Simulation summary

| formula | symmetry | theory | result |
|---|---|---|---|
| hexagonal ditungsten nitride (W₂N) | No. 194 | r²SCAN | averaged W self-IFC 321 N/m; averaged N self-IFC 232 N/m |
| orthorhombic GeSe₂Sn | No. 26 | r²SCAN+rVV10 | averaged Sn self-IFC 72 N/m; averaged Ge self-IFC 87 N/m; averaged Se self-IFC 90 N/m |
| Ca2ZnO3 | Cmc21 | r²SCAN | averaged Ca self-IFC 164 N/m; averaged Zn self-IFC 155 N/m; averaged O self-IFC 149 N/m |
| cubic CaH₄MgNi | No. 198 | r²SCAN | averaged Ca self-IFC 65 N/m; averaged Mg self-IFC 106 N/m; averaged Ni self-IFC 242 N/m; averaged H self-IFC 70 N/m |